[r2SCAN+U] Li3Cu2HP4O14 [P-1]: computed smallest direct band-gap energy Eg,dir = 2.50 eV
[GW (G0W0@r2SCAN)] SrMgGe [Pnma]: computed smallest direct band-gap energy Eg,dir = 0.55 eV, Z_VBM = 0.75, CBM quasiparticle weight Z = 0.76, bandgap calculated with spin–orbit coupling (SOC) = 0.50 eV, computed smallest direct gap including spin–orbit coupling (SOC) = 0.50 eV
[GW (G0W0@r2SCAN)] ZnBe3O4 [I-42m]: computed smallest direct band-gap energy Eg,dir = 7.55 eV, Z_VBM = 0.81, CBM quasiparticle weight Z = 0.85, bandgap calculated with spin–orbit coupling (SOC) = 7.55 eV, computed smallest direct gap including spin–orbit coupling (SOC) = 7.55 eV
[hybrid DFT (HSE06)] Ba2EuAlO5 [P21]: computed smallest direct band-gap energy Eg,dir = 3.57 eV
[hybrid DFT (HSE06)] Cs2Sc2ZrS6 [C2/m]: computed smallest direct band-gap energy Eg,dir = 3.04 eV, bandgap calculated with spin–orbit coupling (SOC) = 2.44 eV
[hybrid DFT (HSE06)] RbAg3Br4 [I-42m]: computed smallest direct band-gap energy Eg,dir = 2.30 eV, bandgap calculated with spin–orbit coupling (SOC) = 1.94 eV
[hybrid DFT (HSE06)] CsAgCdTe2 [I-4m2]: computed smallest direct band-gap energy Eg,dir = 1.86 eV, bandgap calculated with spin–orbit coupling (SOC) = 1.60 eV, computed smallest direct gap including spin–orbit coupling (SOC) = 1.60 eV
[hybrid DFT (HSE06)] CdInAlTeSe3 [P1]: computed smallest direct band-gap energy Eg,dir = 2.13 eV, bandgap calculated with spin–orbit coupling (SOC) = 2.01 eV, computed smallest direct gap including spin–orbit coupling (SOC) = 2.01 eV